DFT results

Crystal, Symmetry, Case, Functional, Net spin on the atom (in its Voronoi cell) [electrons], Net s spin on the atom (in its PAW sphere) [electrons], Net p spin on the atom (in its PAW sphere) [electrons], Net d spin on the atom (in its PAW sphere) [electrons]
4H-SiC, P6₃mc, "complex of antisite Si on the C sublattice and Ga replacing Si, 4H polytype, charge 0, spin 1/2, on the hexagonal site of Si and the quasi-cubic site of C, about Cs symmetry, nucleus: Si with 3 Si at 2.15 to 2.16 Å and 1 Ga at 2.29 Å, part of the defect and with the most spin", HSE, 0.354, 0.008, 0.175, 0.005